Calculated properties

r2SCAN+rVV10 predicts that Tl₄Ba₃O₅ (space group P-3m1, No. 164) has a density of 8.21 g/cc and an atomisation energy per atom of 4.27 eV per atom. HSEsol predicts that NaLaS₂ (space group R-3m, No. 166) has a computed bandgap energy of 3.29 eV. r2SCAN+rVV10 predicts that CsLiAu₂Te₂ (space group Cccm, No. 66) has a density of 6.99 g/cc and an energy above the convex hull of competing phases of 24 meV atom⁻¹. DFT (r2SCAN) predicts that PdAsS (space group P2₁3, No. 198) has a density of 6.59 g/cc, an energy above the convex hull of competing phases of -50 meV atom⁻¹, an atomisation energy per atom of 3.72 eV per atom and a total DOS at the Fermi energy of 0.48 per eV per atom. DFT (PBE) predicts that RbGd₂F₇ (space group C2/m, No. 12) has a maximum on-site magnetic moment of 6.83 μB, a magnetisation μ_0M of 1.11 T and a FM stabilisation energy against the most favourable competing order of 0.0 meV per magnetic atom. G0W0 with the Wannier-Mott model (from r2SCAN) predicts that Ca₂GeSiN₄ (space group Pc, No. 7) (remark: with the binding by the Wannier-Mott model) has a computed E_g^opt (G0W0+BSE) of 4.91 eV. r2SCAN+U predicts that BaHoFe₄O₇ (space group C2, No. 5) (remark: 4f moments left out) has a total magnetic moment per atom of 0.00 μB per atom. DFT (PBEsol) predicts that Sr₂Cu₂O₅ (space group Pmma, No. 51) has a total magnetic moment per atom of 0.00 μB per atom.